First-principles data

| Crystal | Space group | Case | Theory | Density of states within about 0.4 eV of the Fermi level [states/eV per atom] | Spin polarisation near the Fermi level [%] | Net spin moment of the cell [μB] | Largest spin moment on one atom [μB] |
|---|---|---|---|---|---|---|---|
| monoclinic Co2Pt5Ni5 | C2/m | neutral Co vacancy defect (VCo), simulation box of 36 atoms | GGA-PBEsol | 1.358 | -37.54 | 23.71 | 1.964 |